Crystal; Case; Method; Remark; Result
CH2CNHCH adsorbed on the Co (0001) facet; -; RPBE//rev-vdW-DF2; the same calculation in rev-vdW-DF2 missed its lab check; reaction energy to form it from the gases CH4, NH3 and H2 5.37 eV
single O2 molecule in an interstitial position in amorphous 5:1 In-Zn oxide; at a site beside a void where it rests at charge 0 as a triplet O2 molecule, with O bonded to In at 2.65 Å, and O bonded to In at 2.54 Å, Fermi level at the conduction band minimum, against O2 gas; HSE06; "a learned potential made the glass; not checked against measurements, and a related check on crystals missed; without dispersion; one site in one model"; "ΔEf (charge 0) 1.10 eV; ΔEf (charge -1) 0.35 eV; ΔEf (charge -2) 0.69 eV"
c-CH(O)CH2CH2CHCHCH2CH2CH/Ir(211); -; r2SCAN+rVV10//rev-vdW-DF2; the same calculation in rev-vdW-DF2 missed its lab check; reaction energy to form it from the gases H2O, CH4 and H2 6.24 eV
SiH3SiH2SiH2/C54-TiSi2(131) (Si/Ti-terminated, axis convention a < b < c); -; optB88-vdW//rev-vdW-DF2; "the same calculation in rev-vdW-DF2 missed its lab check; a bond is so stretched that an adsorbate may be little more than its pieces"; energy of formation from SiH4(g) and H2(g) -2.12 eV
cyclo-C(CCH)CCHCHCH adsorbed on the Al/Ir-terminated IrAl(110) surface; -; r2SCAN+rVV10//rev-vdW-DF2; the same calculation in rev-vdW-DF2 missed its lab check; energy of formation from CH4(g) and H2(g) 9.13 eV
nitrogen substituting for oxygen in amorphous indium gallium zinc oxide (In:Ga:Zn = 1:3:2); O site, original bond lengths Ga–O 1.79 Å, Zn–O 1.94 and 2.10 Å, In–O 2.41 Å, EF at the CBM, referenced to ½N2 and ½O2; HSE06 (relaxed in HSE06); "a learned potential made the glass; not checked against measurements, and a related check on crystals missed; one site in one model; includes a lasting rearrangement of the glass"; ΔEf (charge +1) 5.73 eV
O-vacancy defect near the interface of an amorphous Al2O3 film on amorphous SiO2; 4.1 Å into the amorphous Al2O3 from interface 2, site bonded to 3 Al, EF at the VBM of amorphous Al2O3, vs. O2 molecules; r²SCAN; "one site in one model; includes a wider rearrangement of the stack; the carrier is trapped on other atoms nearby; not checked against measurements"; ΔEf, charge state +1 3.15 eV
chlorine substituting for oxygen in amorphous indium gallium zinc oxide (In:Ga:Zn = 2:3:1); O site, pre-defect bonds 1.84/1.87 Å to Ga and 2.07 Å to In, EF = EC, vs. ½Cl2 and ½O2; HSE06 (relaxed in HSE06); "a learned potential made the glass; not checked against measurements; one site in one model; the glass itself moved as HSE06 relaxed it"; ΔEf (charge +1) 2.50 eV
Hf(NH3)I3 adsorbed on Hf/N-terminated HfN(100); -; optB88-vdW//rev-vdW-DF2; "the same calculation in rev-vdW-DF2 missed its lab check; the program warned about an electronic state"; E_f (vs. Hf(s), HI(g), NH3(g), H2(g)) -8.15 eV
SiH2SiH2* on NiSi(010) (Ni/Si termination, cell with b < a < c); -; optB88-vdW//rev-vdW-DF2; "the same calculation in rev-vdW-DF2 missed its lab check; some starts fell apart, so it may be short-lived"; energy of formation from SiH4(g) and H2(g) -1.34 eV
O-vacancy defect near the interface of an amorphous Al2O3 film on amorphous In3GaZn2O8; site with 1 Ga, 1 In and 1 Zn neighbors in amorphous In3GaZn2O8, 2.8 Å away from interface 2, electron chemical potential at the a-In3GaZn2O8 VBM, with respect to O2 molecules; r²SCAN; "one site in one model; includes a wider rearrangement of the stack; not checked against measurements"; ΔEf, charge state 0 3.58 eV
F on O's site in amorphous In-Ga-Zn oxide (In:Ga:Zn = 3:1:1); at an O site originally bonded to Ga at 1.83 Å, In at 2.07 Å, In at 2.20 Å, Fermi level at the conduction band minimum, against ½F2 and ½O2; DD-PBE0; "a learned potential made the glass; not checked against measurements; one site in one model"; ΔEf (charge +1) -0.79 eV